Simulation summary

Zn3Mn9O16 [P-4m2] by r2SCAN+U (remark: without LO-TO splitting) -> highest Γ-point phonon frequency 666 cm⁻¹
Cs2HfI6 (cesium hafnium iodide) [Fm-3m], p-type conduction by r2SCAN with spin–orbit coupling -> maximum power factor per unit relaxation time (PF/τ) for Seebeck magnitudes ≥ 100 μV/K at 300 K 19 ×10¹⁰ W/(m K² s)
ZnCN2 (zinc cyanamide) [R-3m], p-type conduction by r2SCAN with spin–orbit coupling -> maximum PF/τ at 300 K 66 ×10¹⁰ W/(m K² s), maximum PF/τ at 600 K 120 ×10¹⁰ W/(m K² s), maximum PF/τ at 900 K 160 ×10¹⁰ W/(m K² s)
SiTe (silicon monotelluride) [Cmc2_1], n-type carriers by r2SCAN with spin–orbit coupling (remark: The undoped crystal's own electrons and holes change the coefficient by 10 μV/K or more up to 10¹⁸ per cm³ at 600 K and up to 10¹⁹ at 900 K, and the second set's often at heavier doping and lower temperature too. Those values hang on the gap, and on giving electrons and holes the same relaxation time. r2SCAN usually makes a gap too narrow. HSE06 gives these bands a gap of 0.91 eV) -> S at carrier concentration 1e+18 cm⁻³ and T = 600 K -479 μV/K, S at carrier concentration 1e+19 cm⁻³ and T = 600 K -313 μV/K, S at carrier concentration 1e+20 cm⁻³ and T = 600 K -134 μV/K, S at carrier concentration 1e+21 cm⁻³ and T = 600 K -60 μV/K
NaMgH3 (sodium magnesium hydride) [Pnma], p-type conduction by r2SCAN with spin–orbit coupling -> S at carrier concentration 1e+18 cm⁻³ and T = 600 K 656 μV/K, S at carrier concentration 1e+19 cm⁻³ and T = 600 K 459 μV/K, S at carrier concentration 1e+20 cm⁻³ and T = 600 K 271 μV/K, S at carrier concentration 1e+21 cm⁻³ and T = 600 K 142 μV/K
AgOCN (silver cyanate) [P2_1/m] by r2SCAN and r2SCAN+rVV10 -> static k value 7
Cd4Te2SeS [I-42m] by r2SCAN with spin–orbit coupling (remark: The undoped crystal's own electrons and holes change the coefficient by 10 μV/K or more up to 10¹⁸ per cm³ at 900 K, and the second set's often at heavier doping and lower temperature too. Those values hang on the gap, and on giving electrons and holes the same relaxation time. r2SCAN usually makes a gap too narrow. HSE06 gives these bands a gap of 1.16 eV) -> undoped Seebeck coefficient α at 600 K (scattering rate ∝ DOS) -660 μV/K, undoped Seebeck coefficient α at 900 K (scattering rate ∝ DOS) -440 μV/K
VCoSi [F-43m] by r²SCAN -> root-mean-square displacement of V along one axis at 298 K 0.056 angstrom, root-mean-square displacement of Co along one axis at 298 K 0.054 angstrom, root-mean-square displacement of Si along one axis at 298 K 0.061 angstrom
AgRhSe2 [R-3m], electrons by HSE06 with spin–orbit coupling -> maximum power factor per unit relaxation time (PF/τ) for Seebeck magnitudes ≥ 100 μV/K at 900 K 69 ×10¹⁰ W/(m K² s)
Ba3Si2P4 [C2/c] by r2SCAN+rVV10 -> u_rms(P) along a at 298 K 0.104 angstrom, root-mean-square displacement of phosphorus atoms along b at 298 K 0.094 angstrom, √⟨u_c²⟩ of P at 298 K 0.097 angstrom
thortveitite-type thulium disilicate, n-type carriers by HSE06 -> S at carrier concentration 1e+18 cm⁻³ and T = 900 K -544 μV/K, S at carrier concentration 1e+19 cm⁻³ and T = 900 K -348 μV/K, S at carrier concentration 1e+20 cm⁻³ and T = 900 K -164 μV/K
Li2SiO3 (lithium metasilicate) [Cmc2_1] by r²SCAN -> distance between the nearest silicon and oxygen atoms 1.59 angstrom, distance between the nearest lithium and oxygen atoms 1.92 angstrom
AlAsS3 [C2/m], n-type carriers by HSE06 with spin–orbit coupling -> S at carrier concentration 1e+18 cm⁻³ and T = 900 K -678 μV/K, S at carrier concentration 1e+19 cm⁻³ and T = 900 K -479 μV/K, S at carrier concentration 1e+20 cm⁻³ and T = 900 K -283 μV/K, S at carrier concentration 1e+21 cm⁻³ and T = 900 K -103 μV/K
Bi2TeO6 [Cmce], n-type carriers by HSE06 with spin–orbit coupling -> maximum PF/τ at 300 K 2.6 ×10¹⁰ W/(m K² s), maximum PF/τ at 600 K 7.1 ×10¹⁰ W/(m K² s), maximum PF/τ at 900 K 14 ×10¹⁰ W/(m K² s)
RuSi4P4 [P1] by r2SCAN with spin–orbit coupling -> σ/τ (undoped, 900 K) 0.00044 ×10¹⁸ per Ω m s
CrNb2S6 [C2/m] by r2SCAN+rVV10 -> lattice vibrational free energy at 50 K 43 meV atom⁻¹, lattice vibrational free energy at 100 K 41 meV atom⁻¹, lattice vibrational free energy at 200 K 27 meV atom⁻¹, lattice vibrational free energy at 298 K 4 meV atom⁻¹, lattice vibrational free energy at 600 K -108 meV atom⁻¹, lattice vibrational free energy at 1000 K -314 meV atom⁻¹